Simulation summary

When NaFeO2 (P2_13, #198) is calculated with HSE06 hybrid DFT, the calculated lowest direct bandgap is 3.96 eV, the ρ_calc is 3.14 g/cm^3 and the formation energy with respect to competing phases is 108 meV atom⁻¹. When NaFeO2 (phase not stated) is measured, the density is 4.05 g/cm³.